Simulation summary

Hf/Mo(110), single adatom at a close-packed step was studied in r2SCAN+rVV10 (remark: the slab's magnetism may be an artefact), where its distance to the nearest Mo atom (at the step's foot) equals 2.67 Å, its Bader charge (at the step's foot) equals 0.82 e and its magnitude of its Hirshfeld spin moment (at the step's foot) equals 0.01 μB.